First-principles data

Q: What does r2SCAN give for a Ga atom (bonded to 5 O at 1.90 to 2.05 Å) in amorphous gallium-zinc oxide (1:1 Ga:Zn) (defect-free, quenched sample 4) (remark: such values missed their lab check; a learned potential made the glass)?
A: The ⁷¹Ga quadrupole coupling constant (C_Q) is 9.7 MHz and the asymmetry parameter of the nuclear quadrupole interaction is 0.41.

Task: estimate the LAK on r2SCAN geometries result for a Ga atom (bonded to 5 O; 3.51 Å from the defect) at an O vacancy holding one H (charge -1; as H on metal; the missing O was bonded to 3 Ga; nearest metals Ga at 1.6 Å, Ga at 1.7 Å, Ga at 2.1 Å, Ga at 3.2 Å and Ga at 3.6 Å) in amorphous Ga-Zn oxide (Ga:Zn = 5:1) (remark: such values missed their lab check; a learned potential made the glass; metals trap two of the electrons).
Answer: ⁷¹Ga quadrupole coupling constant (C_Q) 22.2 MHz

Task: estimate the r2SCAN result for a Ga atom (bonded to 4 O; 3.75 Å from the defect) at an O vacancy holding two H (charge +2; as one H on metal and a hydroxyl; the missing O was bonded to 1 In, 1 Ga and 1 Zn; nearest metals Ga at 2.0 Å, In at 2.2 Å, Zn at 2.2 Å, Ga at 3.2 Å and Ga at 3.8 Å) in a-In–Ga–Zn–O with cation ratio In:Ga:Zn = 1:4:1 (remark: such values missed their lab check; a learned potential made the glass).
Answer: ⁷¹Ga quadrupole coupling constant (C_Q) -11.6 MHz and asymmetry parameter of the nuclear quadrupole interaction 0.36

Q: What does r2SCAN give for a Ga atom (bonded to 4 O; 3.61 Å from the defect) at an O vacancy with one H 2.8 Å away (charge -1; as H on metal; the missing O was bonded to 2 Ga and 2 Zn; the metals nearest to the vacant site are Ga at 1.5 Å, Ga at 1.6 Å, Zn at 2.5 Å, Zn at 2.8 Å and Ga at 3.6 Å) in low-density non-crystalline InGaZnO₄ (mass density 5.24 g/cm³) (remark: such values missed their lab check; a learned potential made the glass; metals trap two of the electrons, and in HSE06 such forms are almost never as stable as charge +1)?
A: The ⁷¹Ga quadrupole coupling constant (C_Q) is -14.3 MHz and the asymmetry parameter of the nuclear quadrupole interaction is 0.35.

Q: What does HSE06 on r2SCAN geometries give for a Ga atom (bonded to 4 O; 3.95 Å from the defect) at an O vacancy holding one H (charge -1; as H on metal; the missing O was bonded to 2 In and 1 Ga; nearest metals Ga at 1.9 Å, In at 2.3 Å, In at 2.5 Å, In at 3.6 Å and Ga at 3.7 Å) in amorphous indium-gallium oxide (1:1 In:Ga) (remark: such values missed their lab check; a learned potential made the glass; it may ionize in a larger cell; metals trap two of the electrons, and in HSE06 such forms are almost never as stable as charge +1)?
A: The ⁷¹Ga quadrupole coupling constant (C_Q) is -21.6 MHz.

Q: What does HSE06 on r2SCAN geometries give for a Ga atom (with a share of the trapped electrons; neighbours O at 1.88, 1.91 and 1.92 Å; nearest metal In at 2.65 Å; 3.42 Å from the defect) at interstitial H (charge -1; as a hydroxyl; nearest metals In at 2.4 Å, Ga at 2.4 Å, In at 2.6 Å, In at 2.6 Å and In at 3.1 Å) in amorphous indium-gallium oxide (2:1 In:Ga) (remark: such values missed their lab check; a learned potential made the glass; metals trap two of the electrons, and in HSE06 such forms are almost never as stable as charge +1; includes a lasting rearrangement of the glass)?
A: The ⁷¹Ga quadrupole coupling constant (C_Q) is -18.2 MHz and the asymmetry parameter of the nuclear quadrupole interaction is 0.13.

Task: estimate the HSE06 on r2SCAN geometries result for a Ga atom (bonded to 4 O; 2.71 Å from the defect) at interstitial H (charge -1; as a hydroxyl; nearest metals In at 2.5 Å, In at 2.6 Å, In at 2.6 Å, Ga at 2.7 Å and Zn at 3.0 Å) in amorphous In-Ga-Zn oxide (In:Ga:Zn = 5:1:3) (remark: such values missed their lab check; a learned potential made the glass; it may ionize in a larger cell; metals trap two of the electrons, and in HSE06 such forms are almost never as stable as charge +1).
Answer: ⁷¹Ga quadrupole coupling constant (C_Q) 12.5 MHz

Q: What does LAK on r2SCAN geometries give for a Ga atom (bonded to 4 O; 3.87 Å from the defect) at interstitial H (charge +1; as a hydroxyl; nearest metals Ga at 2.4 Å, Zn at 2.5 Å, Zn at 2.6 Å, Ga at 2.8 Å and Ga at 3.1 Å) in amorphous gallium-zinc oxide (2:1 Ga:Zn) (remark: such values missed their lab check; a learned potential made the glass)?
A: The ⁷¹Ga quadrupole coupling constant (C_Q) is 23.3 MHz.

Q: What does LAK on r2SCAN geometries give for a Ga atom (bonded to 4 O; 3.61 Å from the defect) at an O vacancy (charge +2; the missing O was bonded to 1 In, 1 Ga and 1 Zn; nearest metals In at 2.2 Å, Ga at 2.3 Å, Zn at 2.4 Å, Zn at 3.2 Å and Zn at 3.3 Å) in a-In–Ga–Zn–O with cation ratio In:Ga:Zn = 1:1:2 (remark: such values missed their lab check; a learned potential made the glass)?
A: The ⁷¹Ga quadrupole coupling constant (C_Q) is -22.0 MHz.

Q: What does HSE06 on r2SCAN geometries give for a Ga atom (bonded to 6 O at 1.91 to 2.30 Å) in Ga₂O₃ with an amorphous structure (defect-free, quenched sample 7) (remark: such values missed their lab check; a learned potential made the glass; the sign means little, as η is near 1)?
A: The ⁷¹Ga quadrupole coupling constant (C_Q) is 11.9 MHz.

Task: estimate the r2SCAN result for a Ga atom (bonded to 5 O at 1.92 to 2.03 Å) in amorphous In-Ga oxide (In:Ga = 1:5) (defect-free, quenched sample 6) (remark: such values missed their lab check; a learned potential made the glass; the sign means little, as η is near 1).
Answer: ⁷¹Ga quadrupole coupling constant (C_Q) 16.7 MHz and asymmetry parameter of the nuclear quadrupole interaction 0.93

Q: What does HSE06 on r2SCAN geometries give for a Ga atom (bonded to 5 O; 2.74 Å from the defect) at two interstitial H from a split H2 (charge 0; as one H on metal and a hydroxyl; the metals nearest to either H are In at 1.9 Å, Zn at 2.4 Å, Zn at 2.4 Å, Zn at 2.5 Å and Zn at 2.5 Å) in a-In–Ga–Zn–O with cation ratio In:Ga:Zn = 2:1:2 (remark: such values missed their lab check; a learned potential made the glass)?
A: The ⁷¹Ga quadrupole coupling constant (C_Q) is 12.3 MHz.

Q: What does r2SCAN give for a Ga atom (bonded to 4 O at 1.81 to 1.91 Å) in amorphous In-Ga oxide (In:Ga = 1:2) (defect-free, quenched sample 5) (remark: such values missed their lab check; a learned potential made the glass)?
A: The ⁷¹Ga quadrupole coupling constant (C_Q) is 23.4 MHz and the asymmetry parameter of the nuclear quadrupole interaction is 0.89.

Task: estimate the HSE06 on r2SCAN geometries result for a Ga atom (bonded to 4 O; 3.96 Å from the defect) at an O vacancy holding one H (charge -1; as H on metal; the missing O was bonded to 3 In and 1 Ga; nearest metals Ga at 2.0 Å, In at 2.3 Å, In at 2.3 Å, In at 2.4 Å and Ga at 2.8 Å) in a-In–Ga–Zn–O with cation ratio In:Ga:Zn = 2:3:1 (remark: such values missed their lab check; a learned potential made the glass; it may ionize in a larger cell; metals trap two of the electrons, and in HSE06 such forms are almost never as stable as charge +1; includes a lasting rearrangement of the glass).
Answer: ⁷¹Ga quadrupole coupling constant (C_Q) 19.3 MHz

Task: estimate the HSE06 on r2SCAN geometries result for a Ga atom (neighbours O at 1.83, 1.84, 1.85 and 1.85 Å; nearest metal Zn at 2.90 Å; 2.33 Å from the defect) at an O vacancy (charge +2; the missing O was bonded to 1 In, 2 Ga and 1 Zn; nearest metals In at 2.0 Å, Ga at 2.3 Å, Zn at 2.4 Å, Ga at 2.4 Å and In at 2.7 Å) in amorphous In-Ga-Zn oxide (In:Ga:Zn = 1:3:2) (remark: such values missed their lab check; a learned potential made the glass; includes a lasting rearrangement of the glass; the sign means little, as η is near 1).
Answer: ⁷¹Ga quadrupole coupling constant (C_Q) -7.7 MHz and asymmetry parameter of the nuclear quadrupole interaction 0.97

Q: What does HSE06 on r2SCAN geometries give for a Ga atom (bonded to 4 O; 2.88 Å from the defect) at interstitial H (charge -1; as a hydroxyl; nearest metals Ga at 2.2 Å, Zn at 2.4 Å, Zn at 2.5 Å, Ga at 2.5 Å and Zn at 2.6 Å) in a-In–Ga–Zn–O with cation ratio In:Ga:Zn = 1:2:1 (remark: such values missed their lab check; a learned potential made the glass; metals trap two of the electrons, and in HSE06 such forms are almost never as stable as charge +1; includes a lasting rearrangement of the glass)?
A: The ⁷¹Ga quadrupole coupling constant (C_Q) is 21.3 MHz.

Task: estimate the r2SCAN result for a Ga atom (bonded to 4 O at 1.83 to 1.89 Å) in amorphous gallium-zinc oxide (1:5 Ga:Zn) (defect-free, quenched sample 4) (remark: such values missed their lab check; a learned potential made the glass).
Answer: ⁷¹Ga quadrupole coupling constant (C_Q) 15.1 MHz and asymmetry parameter of the nuclear quadrupole interaction 0.74

Task: estimate the LAK on r2SCAN geometries result for a Ga atom (bonded to 6 O; 3.75 Å from the defect) at an O vacancy holding two H (charge +2; as one H on metal and a hydroxyl; the missing O was bonded to 2 Ga and 1 Zn; nearest metals Ga at 1.9 Å, Ga at 1.9 Å, Ga at 2.9 Å, Zn at 3.0 Å and Zn at 3.3 Å) in amorphous Ga-Zn oxide (Ga:Zn = 1:2) (remark: such values missed their lab check; a learned potential made the glass).
Answer: ⁷¹Ga quadrupole coupling constant (C_Q) -27.4 MHz

Task: estimate the LAK on r2SCAN geometries result for a Ga atom (bonded to 5 O; 3.63 Å from the defect) at an O vacancy holding two H (charge +2; as one H on metal and a hydroxyl; the missing O was bonded to 3 In and 1 Zn; nearest metals In at 2.1 Å, In at 2.1 Å, Zn at 2.5 Å, In at 2.6 Å and Zn at 3.2 Å) in a-In–Ga–Zn–O with cation ratio In:Ga:Zn = 2:1:3 (remark: such values missed their lab check; a learned potential made the glass; the sign means little, as η is near 1).
Answer: ⁷¹Ga quadrupole coupling constant (C_Q) -9.2 MHz